Computed values

When the recoil ejection of SiF2(OH) from the surface of amorphous SiO2 bearing OH, reconstructed and then loaded with 4.1 HF per square nanometre (kick along the outward normal to the group SiF2(OH) as a whole, which has 1 Si-O bond to the surface and whose Si lies 2.76 Å below the highest atom, 1.45 nm² cell at 0 K) is calculated with RPBE on r²SCAN geometries (remark: not checked against measurements; a learned potential made the glass), the frozen-atom removal energy (to take neutral SiF2(OH) far away with every atom frozen) is 6.27 eV.